Simulation summary

Al₃CoMg₂ in P6₃/mmc, hexagonal, neutral V(Al) defect, 36-atom cell by LDA -> electronic density of states near the Fermi level (within about 0.4 eV) 0.505 states/eV per atom
Tl2PtCl5Br in I4mm by HSE06 -> calculated largest eigenvalue gap in the neighborhood of the Fermi level 2.765 eV, calculated ε(lowest unoccupied) − ε(highest occupied) 2.765 eV
Al₄Ag₃ in R3̄m, rhombohedral, (101̄1) facet, 7.6 Å film by PBEsol -> electronic density of states near the Fermi level (within about 0.2 eV) 0.402 states/eV per atom
ZnMgSe₂ in Pmn2₁, orthorhombic by SevenNet-0 (machine-learned potential) -> minimum optical phonon frequency ω_min at the Γ point (imaginary modes negative) 61.44 1/cm
RhTi₂ in I4/mmm, tetragonal, Ca(Rh) defect, 1 in 9 by PET-OMat-S (machine-learned potential) -> substitutional energy 4.26 eV
Bi₂CoHf₄ in I4/mcm, tetragonal, (101) facet, 11.5 Å film by HSE06 -> electronic density of states near the Fermi level (within about 0.2 eV) 0.531 states/eV per atom
SnInSb₂ in R3̄m, rhombohedral, Mg(In) defect, 1 in 7 by HSE06 (remark: doubtful: it includes the strain energy of another functional's geometry) -> substitutional energy -0.26 eV
Rb₃FrTe₂ in P4̄m2, tetragonal, P(Te) defect, 1 in 8 by DD-PBE0 -> calculated largest eigenvalue gap in the neighborhood of the Fermi level 2.472 eV, calculated ε(lowest unoccupied) − ε(highest occupied) 2.472 eV, total magnetization of the cell 1 Bohr magnetons
NiCu2Zn3 in P-3m1, neutral Cu-on-Zn antisite (next to 7 Cu and 1 Ni), 36-atom cell, from the pure elements by HSE06 (remark: doubtful: it includes the strain energy of another functional's geometry) -> E_form 0.33 eV
tolbachite (cupric chloride), 2D sheet, 2 layers by LDA -> CBM depth below vacuum 6.55 eV
CdSrAsI in R3̄m, rhombohedral by rVV10 -> electron effective mass m* 0.11 m_0
yttrium pyrogermanate in C2/m, monoclinic by MACE-MPA-0 (machine-learned potential) -> polycrystalline shear modulus in the Voigt-Reuss-Hill approximation 44.04 GPa, E_Hill 117.7 GPa, νH 0.337, longitudinal sound speed in the polycrystalline material 6.285 km/s, polycrystalline transverse sound velocity 3.119 km/s, elastic-constant Debye temperature TD 427.3 K
CsAg2Br2Cl in Ama2 by PBEsol -> electron effective mass m* 0.35 m_0
NiFe₂As in I4/mmm, tetragonal by PET-OMat-S (machine-learned potential) -> heat of formation -0.05 eV/atom
ScIn2N3 in Cc, Mg substituting for In (site 2 of 2), 1 in 12 by HSE06 (remark: doubtful: it includes the strain energy of another functional's geometry) -> substitutional energy 0.63 eV
AgPtY₂ in P4/mmm, tetragonal by r2SCAN -> a-axis lattice constant 3.549 Å, c-axis lattice parameter 7.127 Å
Ir₂YP₂ in P4/nmm, tetragonal by HSE06 -> electronic density of states near the Fermi level (within about 0.2 eV) 0.265 states/eV per atom
majindeite (Mo₃Mg₂O₈), Sc(Mo) defect, 1 in 6 by PBEsol (remark: doubtful: this method may have relaxed the cell to another structure than the given one) -> electronic density of states near the Fermi level (within about 0.4 eV) 0.176 states/eV per atom
Hf6InN in R-3, (11-20) surface, 8.4 Å film by r2SCAN+SOC -> electronic density of states near the Fermi level (within about 0.2 eV) 0.847 states/eV per atom
InSnSbTe₄ in R3m, rhombohedral, 2D sheet, 1 layer by HSEsol -> calculated band gap 0.56 eV
Co3Cu in R-3m, (11-20) surface, 4.9 Å film by r2SCAN+rVV10 -> electron work function 4.56 eV
Mn2FeAl3 in P4/mmm, (101) surface, 8.1 Å film by PBEsol -> net spin moment 1.00 Bohr magnetons per atom
Al₃PAs₂ in Cmc2₁, orthorhombic by LDA (remark: doubtful: it includes the strain energy of another functional's geometry) -> heat of formation -0.51 eV/atom
Zn₂MoHf₂ in Cmmm, orthorhombic, W(Mo) defect, 1 in 7 by r2SCAN+SOC (remark: doubtful: it includes the strain energy of another functional's geometry) -> substitutional energy 0.39 eV
FeZnYO₆ in P312, trigonal by r2SCAN-L -> max. atomic spin moment ms 2.180 Bohr magnetons
In6Ga in C2/m, Si substituting for In (next to 2 Ga and 10 In), 1 in 24 by OFR2 (remark: doubtful) -> electronic density of states near the Fermi level (within about 0.4 eV) 0.419 states/eV per atom
Al₄VO₇ in Cmcm, orthorhombic, neutral Oᵢ defect, 24-atom cell by r2SCAN0 -> calculated largest eigenvalue gap in the neighborhood of the Fermi level 3.912 eV, calculated ε(lowest unoccupied) − ε(highest occupied) 3.912 eV, total magnetization of the cell 4 Bohr magnetons, max. atomic spin moment ms 1.661 Bohr magnetons
Au₃Mn in I4/mmm, tetragonal, (100) facet, 6.0 Å film by HSE06 (remark: doubtful: it includes the strain energy of another functional's geometry) -> surface energy 1.10 J/m²
MoNa₂F₆ in P3̄1m, trigonal, neutral Naᵢ defect, 27-atom cell by r2SCAN -> calculated largest eigenvalue gap in the neighborhood of the Fermi level 4.045 eV, calculated ε(lowest unoccupied) − ε(highest occupied) 0.000 eV
BiHf₉Si₅ in Amm2, orthorhombic, middle pair by HSE06 -> electronic density of states near the Fermi level (within about 0.4 eV) 0.441 states/eV per atom
In₃Y₃SeS₅ in Cm, monoclinic by PBEsol -> average distance from Se to its 3 nearest neighbors 2.866 Å, average distance from S to its 3 nearest neighbors 2.715 Å
BaZnOS in P3m1, N substituting for O, 1 in 9 by HSE06 -> total magnetization of the cell 1 Bohr magnetons, max. atomic spin moment ms 0.584 Bohr magnetons